{"formula": "Rh(CH2CHCHCH2)Cp adsorbed on Rh(111) precovered with 1.9 (Cp) per nm²", "case": "supercell area of 1.57 nm²", "xc": "rev-vdW-DF2", "minimum Rh(ads)-Rh(surf) bond distance [Å]": 2.52, "minimum adsorbate–surface C–Rh distance [Å]": 2.11, "longest Rh-C bond length in the adsorbate [Å]": 2.24, "longest C-C bond length in the adsorbate [Å]": 1.50}